Calculated properties

TaRu3Al2 (P4/mmm), (110) surface, 4.3 Å film / r²SCAN / average nearest-neighbor distance: 2.554 angstrom / film thickness (nucleus to nucleus): 2.456 angstrom / shortest nearest-neighbor distance: 2.533 angstrom
half-Heusler ZrPdGe (110) (F-43m), 8.6 Å film / r²SCAN / average nearest-neighbor distance: 2.592 angstrom / film thickness (nucleus to nucleus): 6.562 angstrom / shortest nearest-neighbor distance: 2.557 angstrom